Calculated properties

Task: estimate the PBE+D3(BJ) result for a neutral vacant Se site (site 3 of 3) in In₂Ga₂SSe₃ (space group P3m1, no. 156) (32-site supercell).
Answer: average outward relaxation of the first-neighbor shell around the defect -0.150 Å and largest displacement of a host atom 0.151 Å

Task: estimate the DFT (r2SCAN) result for a neutral Si vacancy (site 9 of 11) in SnSi11 (space group Cm) (36-atom cell).
Answer: average outward relaxation of the first-neighbor shell around the defect -0.041 Å and largest displacement of a host atom 0.499 Å

Task: estimate the r²SCAN+rVV10 result for a neutral vacant Mo site in 2H-molybdenum ditelluride (space group P6₃/mmc, no. 194) (24-site supercell).
Answer: average outward relaxation of the first-neighbor shell around the defect -0.061 Å and largest displacement of a host atom 0.084 Å

Q: What does DFT (PBEsol) give for a neutral vacant Se site (6-fold site) in LiAsSe₂ (space group C2/m, no. 12) (32-site supercell)?
A: The average outward relaxation of the first-neighbor shell around the defect is -0.046 Å and the largest displacement of a host atom is 0.418 Å.

Task: estimate the DFT (r2SCAN) result for a neutral vacant Ta site (site 3 of 3) in ZrTa₂C₃ (space group P2/m, no. 10) (24-site supercell).
Answer: average outward relaxation of the first-neighbor shell around the defect 0.059 Å and largest displacement of a host atom 0.108 Å

Task: estimate the PBE+D3(BJ) result for neutral S on the Se site (site 4 of 5) in W₄MoS₅Se₅ (space group Cm, no. 8) (30-site supercell).
Answer: average outward relaxation of the first-neighbor shell around the defect -0.005 Å and largest displacement of a host atom 0.046 Å

Q: What does DFT (PBE) give for a neutral Si-on-C antisite (site 1 of 3) in Si3C (space group P3m1) (36-atom cell)?
A: The average outward relaxation of the first-neighbor shell around the defect is 0.305 Å and the largest displacement of a host atom is 0.380 Å.

Task: estimate the PBE+D3(BJ) result for a neutral vacant W site (next to 6 S) in tungsten sulfoselenide (space group P6̄m2, no. 187) (36-site supercell).
Answer: average outward relaxation of the first-neighbor shell around the defect 0.017 Å and largest displacement of a host atom 0.311 Å

Q: What does PBE+D3(BJ) give for a neutral vacant S site in 2H-tungsten disulfide (space group P6₃/mmc, no. 194) (biaxial ε∥ = +2.4% on (0001), 24 atoms/cell)?
A: The average outward relaxation of the first-neighbor shell around the defect is -0.038 Å and the largest displacement of a host atom is 0.042 Å.

Q: What does PBE+D3(BJ) give for a neutral vacant S site (site 2 of 3) in ordered WS₁.₅Te₀.₅ (space group P3m1, no. 156) (24-site supercell)?
A: The average outward relaxation of the first-neighbor shell around the defect is -0.072 Å and the largest displacement of a host atom is 0.088 Å.

Task: estimate the DFT (PBEsol) result for a neutral vacant As site in ordered AlP₀.₇₅As₀.₂₅ (space group Cm, no. 8) (32-site supercell).
Answer: average outward relaxation of the first-neighbor shell around the defect -0.258 Å and largest displacement of a host atom 0.450 Å

Q: What does DFT (PBEsol) give for neutral Sn on the Ge site in ordered Sn₀.₅Ge₀.₅O₂ (space group Pmn2₁, no. 31) (24-site supercell)?
A: The average outward relaxation of the first-neighbor shell around the defect is 0.108 Å and the largest displacement of a host atom is 0.137 Å.